Computed values

crystal  symmetry  method  result  measured
KLiIr4Si4  P4/mmm  DFT-PBE  mass density 8.26 g/cm3; E_coh per atom 5.59 eV atom⁻¹; DOS(E_F) 0.18 per eV per atom  -
NbO2(NO3)  P2_1/m  r2SCAN+rVV10  mass density 3.37 g/cm3; E_coh per atom 5.25 eV atom⁻¹  -
NiBe2 intermetallic  I4/mmm  DFT-PBE  mass density 4.92 g/cm3; E_hull (compound itself excluded from the hull) 40 meV atom⁻¹; E_coh per atom 4.39 eV atom⁻¹; DOS(E_F) 0.45 per eV per atom  -
BaTa2O3(AsO4)2  R-3m  DFT (r2SCAN)  mass density 5.51 g/cm3; E_hull (compound itself excluded from the hull) -1 meV atom⁻¹; E_coh per atom 5.87 eV atom⁻¹  -
lanthanum trihydride  Fm-3m  DFT-PBE  mass density 5.46 g/cm3; E_hull (compound itself excluded from the hull) -21 meV atom⁻¹; E_coh per atom 3.33 eV atom⁻¹; DOS(E_F) 0.02 per eV per atom  density 5.36 g/cm³ (cubic, 298 K)
Be3As2O6  I-43m  DFT (r2SCAN)  mass density 3.78 g/cm3; E_hull (compound itself excluded from the hull) 86 meV atom⁻¹; E_coh per atom 5.22 eV atom⁻¹  -
bismuth octaborate  P-1  DFT (r2SCAN)  mass density 4.11 g/cm3; E_hull (compound itself excluded from the hull) 10 meV atom⁻¹; E_coh per atom 6.21 eV atom⁻¹  -
calcium nickel boride Ca3Ni7B2  R-3m  DFT (r2SCAN)  mass density 5.79 g/cm3; E_coh per atom 4.58 eV atom⁻¹; DOS(E_F) 0.21 per eV per atom  -